First-principles data

DFT-PBEsol gives Ba2Bi2O5 (space group P21/c) a volume per atom of 18.4 Å3/atom.
DFT-HSE06 predicts that CoNi4Ru2Al4 (space group P3m1) (under +0.75% shear between [11-20] and [1-100]) has an electronic DOS in a window of about ±0.4 eV centered on the Fermi energy of 0.278 states/eV per atom, a spin polarization near EF of -3.71 % and a maximum local spin moment of 1.598 Bohr magnetons.
DFT-PBEsol gives TaIrNi2 (space group P4/mmm) (lattice parameters set to TaCoNi2 values) an elastic stiffness constant C13 of 294.3 GPa, an elastic stiffness constant C33 of 556.7 GPa, an elastic stiffness constant C44 of 217.1 GPa, a maximum local spin moment of 0.000 Bohr magnetons, a VRH Poisson's ratio of 0.310 and a longitudinal sound velocity vl (polycrystalline) of 6.167 km s⁻¹.
DFT (LDA) gives Hg6S4SeTe (space group P3m1) (-1% [11-20] uniaxial strain) an energy difference ΔE with respect to the unstrained lattice of 0.266 meV/atom and a uniaxial stress (tension positive) of -0.364 GPa.